Simulation summary

In2GaAlSbAs3 (Pmm2, #25), -1% uniaxial strain along [010] by PBEsol => lattice parameter along the a axis 4.239 Å, cell parameter along the b axis 8.369 Å, cell parameter along the c axis 6.005 Å, mass per unit volume 5.244 g/cm^3, mean nearest-neighbour distance 2.537 Å, minimum distance from Sb to its nearest neighbors 2.612 Å